formula & symmetry & system & method & Seebeck coefficient with 10¹⁹ holes per cm³ at 900 K by AMSET [μV/K] & peak power factor with holes at 900 K by AMSET [μW/(cm K²)] & peak power factor with holes at 900 K by AMSET along the best axis [μW/(cm K²)] & ratio of the best axis's peak power factor with holes at 900 K by AMSET to the worst axis's at that doping & peak figure of merit with holes at 900 K for an assumed lattice \\
\hline
cubic zinc indium sulfide & - & temperature: 900, bands: hse06, carriers: holes, doping: 19 & AMSET without the carriers' screening of phonons (r2SCAN's bands fitted to HSE06's, with spin-orbit coupling) & 653 & 13.1 & 13.1 & 1.0 & 0.93 \\
ordered Hg$_{0.4}$Cd$_{0.4}$Zn$_{0.2}$Te & #5 & temperature: 900, bands: hse06, carriers: holes, doping: 19 & AMSET without the carriers' screening of phonons (r2SCAN's bands fitted to HSE06's, with spin-orbit coupling) & 407 & 14.3 & 14.8 & 1.1 & 0.80 \\
CaGeSe2 & R-3m & temperature: 900, bands: hse06, carriers: holes, doping: 19 & AMSET without the carriers' screening of phonons (r2SCAN's bands fitted to HSE06's, with spin-orbit coupling) & 434 & 6.8 & 8.3 & 2.2 & 0.38 \\
HgIn$_4$P$_4$S & #82 & temperature: 900, bands: hse06, carriers: holes, doping: 19 & AMSET without the carriers' screening of phonons (r2SCAN's bands fitted to HSE06's, with spin-orbit coupling) & 518 & 32.5 & 35.3 & 1.1 & 1.53 \\
AgCd$_2$GaTe$_4$ & #121 & temperature: 900, bands: hse06, carriers: holes, doping: 19 & AMSET without the carriers' screening of phonons (r2SCAN's bands fitted to HSE06's, with spin-orbit coupling) & 418 & 15.9 & 16.1 & 1.0 & 0.89 \\
NbI$_2$Cl$_2$ & #71 & temperature: 900, bands: hse06, carriers: holes, doping: 19 & AMSET without the carriers' screening of phonons (r2SCAN's bands fitted to HSE06's, without spin-orbit coupling) & 579 & 1.1 & 2.4 & 7.1 & 0.09 \\
TiGe2O6 & P42/mnm & temperature: 900, bands: hse06, carriers: holes, doping: 19 & AMSET without the carriers' screening of phonons (r2SCAN's bands fitted to HSE06's, with spin-orbit coupling) & 453 & 2.5 & 2.7 & 1.5 & 0.19 \\